Within r2SCAN+rVV10, an Al atom (bonded to 2 C and Cl, and to N of the surface) of intact adsorbed AlMe2Cl on clean GaN(10-10) surface (adsorbed at a surface density of 1.01 × 10¹⁴ per cm²) (remark: at best metastable, as a reacted form is lower) is found to have a bond length Al-C of 1.96 Å, a bond length Al-Cl of 2.40 Å, a bond length Al-N (to the surface) of 1.91 Å and a height above the adsorbate-free surface's top heavy atom of 1.9 Å.